First-principles data

crystal, symmetry, theory, result
Sr2GaSnSe5, Cmc21, r²SCAN+rVV10, electron occupation of the 4s subshell per gallium atom 1.1; band center ε_4s − E_F of occupied Ga states -7.73 eV; electron occupation of the 4p subshell per gallium atom 1.8; electron occupation of the 5s subshell per tin atom 1.6; band center ε_5s − E_F of occupied Sn states -6.39 eV; electron occupation of the 5p subshell per tin atom 1.9
Ca2 Zn1, C2/m, r2SCAN, electron occupation of the 3d subshell per zinc atom 10; band center ε_3d − E_F of occupied Zn states -7.29 eV
Fr2 I6 Pu1, Fm-3m, r²SCAN+U, electron occupation of the 6d subshell per plutonium atom 2.5; electron occupation of the 5f subshell per plutonium atom 5.0; mean energy of the filled plutonium 5f states measured from the valence band edge -1.90 eV; electron occupation of the 5p subshell per iodine atom 5.3; mean energy of the filled iodine 5p states measured from the valence band edge -1.15 eV
Ir1 Pt1 Rh1, I4mm, r2SCAN, electron occupation of the 4d subshell per rhodium atom 8.1; band center ε_4d − E_F of occupied Rh states -3.25 eV; electron occupation of the 5d subshell per iridium atom 7.8; band center ε_5d − E_F of occupied Ir states -3.77 eV; electron occupation of the 5d subshell per platinum atom 8.9; band center ε_5d − E_F of occupied Pt states -3.96 eV
Cu1 Pt4 Zn8, Pmm2, r2SCAN, electron occupation of the 5d subshell per platinum atom 9.3; band center ε_5d − E_F of occupied Pt states -3.61 eV; electron occupation of the 3d subshell per copper atom 9.8; band center ε_3d − E_F of occupied Cu states -3.20 eV; electron occupation of the 3d subshell per zinc atom 10; band center ε_3d − E_F of occupied Zn states -7.69 eV
Al1 Au1 La2, P4/mmm, r2SCAN, electron occupation of the 3p subshell per aluminum atom 2.0; band center ε_3p − E_F of occupied Al states -1.37 eV
Ba3 Cl2 O5 Yb2, I4/mmm, r2SCAN, electron occupation of the 2p subshell per oxygen atom 5.1; mean energy of the filled oxygen 2p states measured from the valence band edge -2.15 eV; electron occupation of the 3p subshell per chlorine atom 5.7; mean energy of the filled chlorine 3p states measured from the valence band edge -3.57 eV
Hg1 N1 O3, P21, r²SCAN+rVV10, electron occupation of the 5d subshell per mercury atom 9.9; mean energy of the filled mercury 5d states measured from the valence band edge -4.68 eV; electron occupation of the 2p subshell per nitrogen atom 1.8; mean energy of the filled nitrogen 2p states measured from the valence band edge -7.92 eV; electron occupation of the 2p subshell per oxygen atom 4.5; mean energy of the filled oxygen 2p states measured from the valence band edge -3.37 eV